formula & symmetry & functional & result \\
\hline
CmAsS & P2_1/m, monoclinic & DFT (r2SCAN) & theoretical band gap 0.00 eV \\
Co5 Nb1 & F-43m, cubic & DFT (r2SCAN) & main component V_zz of the EFG tensor at Nb 0.00 ×10²¹ V/m² \\
C2 Nb2 Ta1 & Immm, orthorhombic & DFT (r2SCAN) & reflectance (λ = 450 nm) 50 %; reflectance (λ = 550 nm) 51 %; reflectance (λ = 633 nm) 52 %; reflectance (λ = 650 nm) 52 % \\
Bi2 Cl6 F3 Tl3 & P321, trigonal & r2SCAN+rVV10 & Tl 6s orbital occupancy per atom 2.0; occupied Tl 6s band center relative to the valence band maximum -2.97 eV; Tl 6p orbital occupancy per atom 0.5; occupied Tl 6p band center relative to the valence band maximum -2.22 eV; Bi 6s orbital occupancy per atom 1.9; occupied Bi 6s band center relative to the valence band maximum -8.35 eV \\